Calculated properties

a collision-limit estimate on ωB97M-V//PBE0-D3(BJ) run on gas-phase reaction Sn(C5Me5)2 → Sn(C5Me5) + C5Me5 (remark: not checked against measurements) finished: log10 of the upper-bound first-order rate constant (s⁻¹) in the high-pressure limit at 200 °C = -6.0, log10 of the upper-bound first-order rate constant (s⁻¹) in the high-pressure limit at 300 °C = -1.5, log10 of the upper-bound first-order rate constant (s⁻¹) in the high-pressure limit at 400 °C = 1.7
HSE06 ΔSCF on r2SCAN+rVV10 geometries run on bare (0001) β-Si₃N₄, C atom (bonded to 3 H and C; 2.3 Å above the adsorbate-free surface's top heavy atom) of intact adsorbed SiH2(NEt2)2, coverage = 0.67/nm2 (remark: not checked against measurements; the surface is metastable, as it has a lower form; partly dissociated, with a bond stretched by over 18%; at best metastable, as a reacted form is lower) finished: core-level C 1s binding-energy shift relative to C bonded to 3 H and C in gaseous SiH2(NEt2)2 = -0.26 eV
r2SCAN+rVV10 run on OH-covered bixbyite In₂O₃(111), bridging OH site density 3.4 per nm², reaction O-H* + ZrCp(NMe2)3 → O-Zr(C5H5)(NMe2)2* + HNMe2 (first ligand exchange), surface cell area 1.78 nm² (remark: not checked against measurements) finished: adsorption energy before reaction (negative if bound) = -1.71 eV, reaction energy ΔE, separated reactants → separated products = -0.91 eV, energy change from the separated reactants to the separated products, at the energetically preferred site found = -2.00 eV, E(adsorbed products) − E(separated reactants), before desorption = -1.87 eV, product desorption energy = 0.96 eV
a mean-field microkinetic model on RPBE//rev-vdW-DF2 (worse than guessing on published processes) run on ABC-type thermal ALD of Rh on Rh(211) (A = Rh(EtCp)(cod), B = O₃, C = H₂), doses: 10 Pa for 2 s then 100 Pa for 10 s then 100 Pa for 10 s, with 5 s purges, cod: 1,5-cyclooctadiene (remark: this model missed its lab check; every site acts as a step edge in the model; the precursor already loosens a ligand as it lands; the model has no sink for the precursor's carbon, so any that stays limits growth; saturation is unsure, as dense layers rebuild the surface; no growth of Rh; that may be false, as this functional puts deposition too far uphill) finished: net Rh atom uptake per ALD cycle at 100 °C = 0.00 atoms/nm², net Rh atom uptake per ALD cycle at 200 °C = 0.00 atoms/nm², net Rh atom uptake per ALD cycle at 300 °C = 0.00 atoms/nm²
PBEsol ΔSCF on r2SCAN+rVV10 geometries run on aminated m-HfO₂(001) with 3.8 bridging NH₂/nm² and 3.8 bridging OH/nm², C atom (bonded to 3 F and C; one of 2 alike) of intact adsorbed hexafluoroacetylacetone (enol), coverage = 0.95/nm2 (remark: its lab check passed, but had no case like this; the surface is metastable, as it has a lower form; at best metastable, as a reacted form is lower; a bond of the surface opens) finished: C 1s binding energy (referenced to the vacuum level of the adsorbate-free surface, calibrated to one measured line) = 296.19 eV
r2SCAN+rVV10 run on vitreous InGaZnO₄, reaction Ga-O + CH3OH → Ga-OCH3 + H-O of one molecule with one Ga-O bond, initial state with the molecule next to one 1.84 Å bond chosen for a low-lying saddle point, target Ga bound to 4 O, departing O bound to 3 Ga at 114° and 152° from the bond (remark: a learned potential made the glass) finished: interatomic distance from the attacked Ga center to the leaving-group O = 1.85 Å, d(Ga–O) between the attacked atom and the O from the molecule = 4.51 Å, separation between the incoming molecule's O and the transferred H = 1.00 Å, leaving O–transferred H separation = 4.90 Å
optB88-vdW//rev-vdW-DF2 run on CH₃O adsorbed on the Ru(0001) surface precovered with 11.8 × 10^14 F atoms/cm², 1.02 nm² surface supercell (remark: the same calculation in rev-vdW-DF2 missed its lab check on clean surfaces) finished: formation energy (gas-phase references: CH₄, H₂O, H₂) = 0.61 eV, ΔΔE_ads vs. clean surface (positive = weaker binding) = 0.34 eV
r²SCAN run on hexagonal La2O3 [P-3m1], Cu on La's site, net spin 1 μB at charge +1 and 0 μB at charge 0 (remark: it has rearranged away from the named sites; the same atoms are lower as another defect) finished: ΔQ in the one-dimensional configuration coordinate diagram (+1/0) = 2.18 amu^½ Å, largest atomic displacement between the +1 and 0 charge states = 0.09 Å
RPBE on r2SCAN geometries run on WSi2 [I4/mmm], Cd migration by the interstitial mechanism (remark: not checked against measurements; a lower, disordered structure isn't counted) finished: Em in the (001) plane = 1.12 eV, upper bound on the barrier to 3D long-range migration, Em = 3.25 eV
one-shot HSE06 on r2SCAN+rVV10 orbitals and geometries run on a free-standing (010) film of 6 cation layers cut from polar orthorhombic (Pca21) ZrO2, polar axis c, 2×1 cell, bare, doped with 2 La for Zr and 1 O vacancy per 54 Å² cell, dopants in the second cation layer (remark: the same calculation in r2SCAN+rVV10 missed its lab check; the doped film is only metastable with the dopants in the middle) finished: La segregation energy with respect to the middle of the slab (negative values favour segregation) = -0.092 eV per La
harmonic transition-state theory on optB88-vdW//rev-vdW-DF2 run on elementary step Co(CO)₃(NO)* ⟶ Co(CO)₂(NO)* + CO* on CoSi₂(111) (Si termination) precovered with 3.6 CO/nm², 1.12 nm² surface supercell (remark: the same calculation in rev-vdW-DF2 missed its lab check on clean surfaces' barriers; may be too fast, as any rise to the separated fragments isn't counted) finished: decadic logarithm of the forward rate coefficient in s⁻¹ at 200 °C = 7.7, decadic logarithm of the forward rate coefficient in s⁻¹ at 300 °C = 8.6, decadic logarithm of the forward rate coefficient in s⁻¹ at 400 °C = 9.3
harmonic transition-state theory on RPBE//rev-vdW-DF2 run on MoF₆* → MoF₅* + F* on I-precovered, Si-terminated Mo₃Si(110) (5.2 I/nm²), 1.35 nm² surface supercell (remark: may be too fast, as any rise to the separated fragments isn't counted) finished: decadic logarithm of the forward rate coefficient in s⁻¹ at 200 °C = 10.2, decadic logarithm of the forward rate coefficient in s⁻¹ at 300 °C = 10.6, decadic logarithm of the forward rate coefficient in s⁻¹ at 400 °C = 10.9
r2SCAN-D4//ωB97X-D3(BJ) run on the gas-phase dissociative ionization e⁻ + PdF(acac) → Pd(acac)⁺ + F + 2 e⁻, acac: acetylacetonato (remark: not checked against measurements) finished: minimum energy thermochemically required for the reaction at 0 K = 11.06 eV
r²SCAN run on rhodium silicide (RhSi) [Pnma], He bound to the Rh vacancy, He coordinated by 6 Si and 4 Rh finished: d_min(He-Si) = 2.38 Å, d_min(He-Rh) = 2.81 Å, distance from He to the nearest ideal Rh lattice site (vacant) = 0.14 Å
rev-vdW-DF2 run on Cu(CH3CH(CH2)CH3) adsorbed on Al/Cu-terminated θ-CuAl2(101) (remark: a bond is so stretched that an adsorbate may be little more than its pieces) finished: shortest Cu-Al distance (adsorbate Cu, surface Al) = 2.38 Å, shortest Cu(adsorbate)–Cu(surface) bond length = 2.54 Å, shortest C-Al distance (adsorbate C, surface Al) = 2.06 Å, d_max(C-C) within the adsorbate = 1.54 Å
HSE run on rhombohedral LaAlO3 [R-3c], Ca on La's site next to interstitial H, in its lowest form at each charge (remark: rough, as the host's stress is far from linear; not checked against measurements) finished: minimum principal component of the elastic dipole tensor for q = 0 (positive = expansive) = -2.3 eV, P2 (q = 0), elastic dipole tensor eigenvalue with P1 ≤ P2 ≤ P3 (positive for expansion) = 2.8 eV, maximum eigenvalue of the elastic dipole tensor Pij for q = 0 (positive = expansive) = 3.7 eV
PBE0-D3(BJ)/SMD//B3LYP-D4 run on the aqueous reaction H2O2 + Ti(NH2)3(NHTi(NH2)3) → Ti(NH2)4 + Ti(NH2)3(OOH), undissociated molecules at 1 mol/L in pure water, no explicit solvent (remark: checked against only a few measurements) finished: Gibbs free energy of reaction at 25 °C = -43.0 kJ/mol
HSE run on GaAlSb2 [P-4m2], interstitial Mn, an ordered alloy (remark: a lower state may be missing; this method missed its lab check on levels) finished: full width at half maximum of the emission band at room temperature for hole capture at charge +1 = 0.22 eV
HSE06 ΔSCF run on amorphous Al₂O₃ on an amorphous InGaZn₄O₇ substrate, O atom (bonded to 1 S at 1.59 Å and 2 Al at 1.83 to 2.13 Å; bonded to the added S; 1.7 Å into the amorphous Al2O3 from the interface) at an O vacancy with added S (charge +6; 0.9 Å into the amorphous Al2O3 from the interface) in a stack (remark: atoms' shifts narrowly missed their lab check; one small model of the interface; includes a wider rearrangement of the stack; an unsure alignment; atoms move off their sites; the passivant doesn't stay bonded at the defect) finished: ΔEB(O 1s) referenced to the average line position inside the a-Al₂O₃ layer without the defect = 3.12 eV
LAK on r2SCAN geometries run on In-Ga-O in the amorphous phase (In:Ga at. ratio 2:1), In atom (bonded to 5 O at 2.04 to 2.23 Å), undefected host, quenched structure no. 8 (remark: such values missed their lab check, which had only other elements; a learned potential made the glass) finished: ¹¹⁵In quadrupolar coupling constant C_Q = 298 MHz
r2SCAN on HSE06 geometries run on w-AlN, platinum atom occupying an aluminum lattice site (Pt_Al), charge -2, spin 1/2, about C1 symmetry, nucleus: Pt with 3 N at 2.06 to 2.18 Å, part of the defect and with the most spin finished: site spin magnetisation (Voronoi-cell integration) = 0.589 electrons
rev-vdW-DF2 run on reaction MoO₂Cl₂* + SiCl₃* → MoO₂Cl* + SiCl₄* on the Si-terminated Mo₅Si₃(110) surface finished: Mo-Cl bond length in the transition state (breaking bond) = 2.66 Å, transition-state Cl–Si distance for the bond being formed = 2.65 Å, ν_imag of the transition state (magnitude, slab frozen) = 93 cm-1, net adsorbate charge at the transition state from Bader analysis = -3.15 e, ΔZPE‡ (forward) = -0.03 eV
HSE run on α-MoO3 [Pnma], interstitial Al (remark: a lower state may be missing; this method missed its lab check on levels) finished: full width at half maximum of the emission band at room temperature for hole capture at charge +2 = 0.59 eV
r2SCAN+rVV10 run on clean Y₂O₃(111), bixbyite (D5_3) structure, reaction YCl3* + DME(g) → YCl3(DME)* (DME = 1,2-dimethoxyethane) at a top Y atom (originally bonded to 5 O), surface unit cell of 1.94 nm² (remark: not checked against measurements; a state may be metastable) finished: reaction energy for uptake of the ligand = -0.75 eV